Computed values

compound & system & theory & remark & defect level (+2/+1) above E$_V$ of a-InGaZnO$_4$ [eV] \\
\hline
C replacing O, plus added H, near the interface of an amorphous SiO$_2$ layer on amorphous InGaZnO$_4$ & d$_{int}$ = 2.2 Å (in a-InGaZnO$_4$, from interface #2) & HISS & one site in one model; a metastable level in HSE06; the glass itself may hold the carrier; includes a wider rearrangement of the stack; the same calculation in HSE06 missed its lab check & 2.68 \\